Within r²SCAN, Na3(CN2)(N3) [Pm-3m] is found to have a low-frequency dielectric constant of 6.
BNH2 [Pmc2_1] was studied in r2SCAN+rVV10, where its ρ equals 1.27 g/cc, its energy above the convex hull of competing phases equals 126 meV per atom and its energy of cohesion equals 4.52 eV per atom. As measured, BNH2 (tetragonal, P41212) has a density of 1.115 g/cm³ (115 K, calculated from lattice parameters).
Within Boltzmann equation in PET-MAD, on a structure that the potential relaxed and DFT didn't, Th2P2Te [P-3m1] (temperature: 300, grain: 50) is found to have an off-diagonal share of the lattice thermal conductivity at room temperature in an MLIP-based BTE calculation of 0.52 %, a four-phonon scattering fraction for heat-carrying phonons at room temperature (BTE, MLIP) of 16.1 %, a phonon mean free path at 50% cumulative lattice thermal conductivity at room temperature (BTE, machine-learning potential) of 33.0 nm, a MLIP lattice thermal conductivity in the a direction at room temperature from the phonon BTE of 5.22 W/m·K, a κL along b at room temperature (BTE, MLIP) of 5.22 W/m·K and a κL along c at room temperature (MLIP-BTE) of 4.16 W/m·K.
orthorhombic zinc germanium dinitride was studied in HSE, where its E_form equals -0.3 eV per atom.
MnTiO4 [Pmc2_1] was studied in r2SCAN+U, where its V/N equals 11 A^3/atom.
Cu3Ge15O26 [Cm] was studied in r²SCAN, where its ρ equals 6.20 g/cc, its energy above the convex hull of competing phases equals 46 meV per atom, its energy of cohesion equals 4.83 eV per atom and its D(EF) equals 0.04 per eV per atom.
MgNi4O8 [R-3m] was studied in r2SCAN+U (remark: without scattering by spins), where its BTE-calculated LTC along the a axis at room temperature using r2SCAN+U equals 44.46 W/m·K, its lattice thermal conductivity along the b axis at room temperature (BTE, r2SCAN+U) equals 44.46 W/m·K, its phonon thermal conductivity in the c direction at room temperature from the BTE with r2SCAN+U force constants equals 9.68 W/m·K, its largest principal value of the r2SCAN+U BTE lattice thermal conductivity tensor at room temperature equals 44.46 W/m·K and its κl,avg (300 K, isotopically pure, BTE, r²SCAN+U) equals 34.19 W/m·K.
OF2 (oxygen difluoride) [Aea2] was studied in HSEsol, where its V/N equals 20 A^3/atom.